Computed values

Crystal, Symmetry, System, Theory, Remark, E_f [eV/atom]
Fe₂Sr₃O₄Cl₂, #139, -, PBEsol, -, -2.16
Sn₄Ir₅Hf, #123, -, vdW-DF-C09, doubtful: it includes the strain energy of another functional's geometry, -0.13
GaAuNb, #187, -, PET-MAD-S 1.6 (machine-learned potential), -, -0.21
Mo₂V, #11, -, rMS-RPBEl, doubtful: it includes the strain energy of another functional's geometry, -0.10
Ni₂Sc₇Te₂, #44, -, optB88-vdW, doubtful: it includes the strain energy of another functional's geometry, -0.67
GaAuTe₂, #122, -, r2SCAN, -, -0.27
PdCo₂Fe₄Mn, #123, -, HSE06, doubtful: it includes the strain energy of another functional's geometry, -0.13
C₆H₉N₃S₂, #4, -, rVV10, doubtful: the cell isn't fully relaxed, -0.11
Ni₄PdPtRu₂, #25, -, rMS-RPBEl, doubtful: it includes the strain energy of another functional's geometry, 0.17
CaAuF5, P-1, -, SevenNet-0 (machine-learned potential), -, -2.25
InPd₅Sb, #123, -, revTPSS, doubtful: it includes the strain energy of another functional's geometry, -0.48
Sc₅LuSe₄S₄, #2, -, mBEEF, doubtful: it includes the strain energy of another functional's geometry, -2.00
Ga₂CuRh₂MnTi₂, #115, -, HSE06, -, -0.56
Hf3ZrC2, R-3m, -, r2SCAN, -, -0.79
Be3Hg2Zn3S8, P3m1, -, r2SCAN, -, -0.78
Cu₃SeF₈, #21, -, MS1, doubtful: it includes the strain energy of another functional's geometry, -1.26
PtNi4, I4/mmm, -, HSE06, doubtful: it includes the strain energy of another functional's geometry, -0.13
In₄Al₂Sr₃, #12, -, LDA, -, -0.48
PbCdP₂, #115, -, HSE06, doubtful: it includes the strain energy of another functional's geometry, 0.07
ZrScZn4, P63mc, -, PBEsol, -, -0.32
Mn₆Fe₅Ge, #71, -, PBEsol, doubtful, -0.06
SnTiBa₂O₆, #225, -, r2SCAN+rVV10, -, -3.03
LiZrIrSn, F-43m, -, r2SCAN, -, -0.85
TaAl₄C₅, #87, -, AM05, doubtful: it includes the strain energy of another functional's geometry, 0.28
Li₂SrBaP₂, #164, -, r2SCAN, -, -1.13
AuBSe2, I-42d, -, AM05, -, 0.07
NiAu₇, #139, -, PET-OMat-S (machine-learned potential), -, 0.02
Ni₂CoMn, #47, -, PBEsol, -, 0.00
Sn₂Ca, #166, -, WC, -, -0.54
CrTiZr₄N₆, #12, -, r2SCAN, -, -1.53
HfTiAsSb, P3m1, P3m1 order with 38% unlike pairs, r2SCAN-L, doubtful: it includes the strain energy of another functional's geometry, -0.76
SnAu₂Sb, #187, -, PET-OMat-S (machine-learned potential), -, -0.13